DFT results

DFT-r2SCAN run on (100)-oriented SSe2Zn3 surface [Cmc21], 5.9 Å film finished: average nearest-neighbor distance = 2.355 angstrom, slab thickness d between the centres of the outermost atoms = 4.208 angstrom, min. internuclear distance = 2.328 angstrom
DFT-PBE run on (001)-oriented C49-titanium disilicide surface, 7.2 Å film finished: average nearest-neighbor distance = 2.466 angstrom, slab thickness d between the centres of the outermost atoms = 5.576 angstrom, min. internuclear distance = 2.375 angstrom
DFT-PBEsol run on rock-salt HfN [Fm-3m], (001) surface, 9.0 Å film finished: average nearest-neighbor distance = 2.175 angstrom, slab thickness d between the centres of the outermost atoms = 6.825 angstrom, min. internuclear distance = 2.103 angstrom
PBE+D3(BJ) run on MoSe4Ta [Cm], freestanding sheet, 1 layer finished: average nearest-neighbor distance = 2.558 angstrom, thickness t measured between outermost atomic centres = 3.352 angstrom, length of lattice vector a = 3.366 angstrom, b = 5.834 angstrom
DFT-PBEsol run on (010)-oriented pyrite-type palladium diselenide surface, 12.7 Å film finished: average nearest-neighbor distance = 2.459 angstrom, slab thickness d between the centres of the outermost atoms = 10.83 angstrom, min. internuclear distance = 2.400 angstrom
DFT-PBE run on (010)-oriented AlGa2P3 surface [Imm2], 11.7 Å film finished: average nearest-neighbor distance = 2.361 angstrom, slab thickness d between the centres of the outermost atoms = 10.12 angstrom, min. internuclear distance = 2.342 angstrom
DFT-PBEsol run on RbHg2 [Imma], (100) surface, 8.0 Å film finished: average nearest-neighbor distance = 3.236 angstrom, slab thickness d between the centres of the outermost atoms = 5.416 angstrom, min. internuclear distance = 3.030 angstrom
PBE+D3(BJ) run on HfNbS4 [P2/m], freestanding sheet, 2 layers finished: average nearest-neighbor distance = 2.488 angstrom, thickness t measured between outermost atomic centres = 8.798 angstrom, average interlayer spacing = 5.755 angstrom